Simulation summary

Calculations on ReO3-type aluminum trifluoride (+1.5% uniaxial strain parallel to [001]) with SCAN yield a calculated smallest direct gap of 9.293 eV. Measurements on unstrained AlF3 (R-3c) find a band gap of 11.0 eV (approximate value).